First-principles data

| Formula | Case | Theory | Remark | Result |
|---|---|---|---|---|
| amorphous GeSe network | reaction Ge-Se + H2 → Ge-H + H-Se of one molecule with one Ge-Se bond, product structure from scission of a representative 2.52 Å bond in a 109° Ge–Se–Ge bridge, target Ge originally bound to 3 Se, departing Se to 2 Ge | r2SCAN+rVV10 | a learned potential made the glass; the attacked bond doesn't fully break | Bader charge on the attacked Ge atom 0.68 e; QTAIM charge of the leaving Se atom -0.21 e; Bader charge of the molecule's attacking hydrogen -0.34 e; Bader charge on the transferred H atom -0.05 e |
| amorphous GeS<sub>2</sub> network | reaction Ge-S + H2S → Ge-SH + H-S of one molecule with one Ge-S bond, product structure from scission of a representative 2.22 Å bond in a 106° Ge–S–Ge bridge, target Ge originally bound to 4 S, departing S to 2 Ge | r2SCAN+rVV10 | a learned potential made the glass | Bader charge on the attacked Ge atom 1.40 e; QTAIM charge of the leaving S atom -0.32 e; Bader charge of the molecule-derived S -0.36 e; Bader charge on the transferred H atom 0.01 e |
| amorphous GeSe<sub>2</sub> network | reaction Ge-Se + HBr → Ge-Br + H-Se of one molecule with one Ge-Se bond, at the transition state for a single 2.44 Å bond picked because its product lies low, with 2 Se on the attacked Ge and 2 Ge on the leaving Se at 94° to the bond | r2SCAN+rVV10 | a learned potential made the glass; leaves out any barrier to the bond's final parting | Bader charge on the attacked Ge atom 0.75 e; QTAIM charge of the leaving Se atom -0.45 e; Bader charge of the molecule-derived Br -0.40 e; Bader charge on the transferred H atom 0.21 e |